First-principles data

Task: estimate the r2SCAN on r2SCAN+rVV10 geometries result for a C atom (bonded to 3 H and C) of intact adsorbed EtSH on amorphous SiO2 after drying, with 1.4 free OH/nm² and exposed, strained Si centers (coverage 0.69 per nm²) (remark: one small patch, and a learned potential made the glass; the surface is metastable, as it has a lower form; at best metastable, as a reacted form is lower).
Answer: Q_Bader of C (ground state) -0.01 e, Bader charge of C with the core hole (hole charge included) -1.13 e and gain in QTAIM electron population of the adsorbate due to the core hole (exaggerates the charge transfer) 0.08